Calculated properties

## Br3Ca3N [P21/m, #11]
hybrid DFT (HSE06) results
calculated lowest direct bandgap: 3.74 eV

## Ca2CuN2Ni [Pmmm, #47]
r2SCAN+DMFT at 600 K, paramagnetic results
correlation-induced mass enhancement calculated with DMFT: 1.32
linear specific-heat coefficient γ (DMFT, per f.u.): 6.1 mJ/(mol K²)
instantaneous local moment (DFT+DMFT): 0.988 Bohr magnetons
long-time μ_loc (DMFT): 0.15 Bohr magnetons
DMFT bandgap Eg in the PM phase: 0.0 eV

## O12Y4Zr3 [P-1, #2]
derived from r2SCAN and from diffusion Monte Carlo on cohesion (with LDA's fixed nodes) results
DMC cohesive energy density: 0.567 eV/Å³

## MgAl2GeN4 [I-42m]
diffusion Monte Carlo on cohesion (with LDA's fixed nodes) results
diffusion Monte Carlo cohesive energy: 5.15 eV atom⁻¹